NbTa2SiC4 in P3m1, (11-20) surface, 8.2 Å film by GGA-PBEsol => electronic density of states near the Fermi level (within about 0.2 eV) 0.418 states/eV per atom
Ir2CoNi, (100) film, about 7 Å thick by r²SCAN => electronic density of states near the Fermi level (within about 0.2 eV) 1.044 states/eV per atom, degree of spin polarisation around EF -26.08 %, max. atomic spin moment ms 2.121 Bohr magnetons
γ-LiFeO2 in I41/amd, (001) surface, 6.1 Å film by r2SCAN+rVV10 => electronic density of states near the Fermi level (within about 0.2 eV) 0.238 states/eV per atom, degree of spin polarisation around EF -67.30 %, max. atomic spin moment ms 4.108 Bohr magnetons
CuPt3Co2 in P4/mmm, (101) surface, 10.4 Å film by r²SCAN => electronic density of states near the Fermi level (within about 0.2 eV) 0.715 states/eV per atom, degree of spin polarisation around EF -51.63 %, max. atomic spin moment ms 2.178 Bohr magnetons